Computed values

DFT (PBEsol) predicts that Ba2MgP2 (space group Cmc2_1) has an orientationally averaged effective hole mass (harmonic average) of 0.488 m0, a G_Hill of 24.68 GPa, a Hill-averaged Young's modulus of 61.69 GPa, a Poisson's ratio from the Hill-averaged bulk and shear moduli of 0.250 and a polycrystalline longitudinal sound velocity of 4.264 km/s.